Simulation summary

[r²SCAN] Ba2Ag2Sn in #15: ρ = 6.53 g cm⁻³, formation energy with respect to competing phases = 25 meV/atom, cohesive energy of the solid = 3.09 eV per atom, D(EF) = 0.10 per eV per atom
[r²SCAN] AlSiCN in Pmc21: net magnetization = 0.0 μ_B/atom